Within r2SCAN, Rb<sub>2</sub>SrSn<sub>2</sub>Se<sub>4</sub> (space group C2/m) (remark: doubtful) is found to have an ε<sub>s</sub> of 15.5. Within PBEsol, WIr<sub>2</sub>Si<sub>2</sub> (space group P-3m1) is found to have an atomic volume of 14.7 Å3/atom. Within WC, TaWRu<sub>4</sub>Rh<sub>2</sub> (space group P4/mmm) is found to have a theoretical VBM–CBM gap of 0.00 eV. TlVF<sub>6</sub> (space group R-3m) was studied in HSE06 (remark: doubtful), where its hole conductivity effective mass (directional harmonic mean) equals 1.497 mₑ. FeO2 (space group P42nm) (+1.6% uniaxial strain along [100]) was studied in mTASK, where its magnetic moment per atom equals 0.00 Bohr magnetons per atom. Within LAK, BeZnI<sub>2</sub>Br<sub>2</sub> (space group C2) (remark: doubtful: it includes the strain energy of another functional's geometry) is found to have a mixing enthalpy with respect to I222 BeZnI<sub>4</sub> and I222 BeZnBr<sub>4</sub> of 3.196 meV per atom. CdAgBi (space group P63mc) was studied in rev-vdW-DF2, where its incompressibility equals 51 GPa. beta-PdCu (under 4 GPa pressure) was studied in r2SCAN, where its DOS within ~0.2 eV of E<sub>F</sub> equals 0.807 states/eV per atom and its Fermi velocity averaged over the Fermi surface equals 3.503 10⁵ m/s.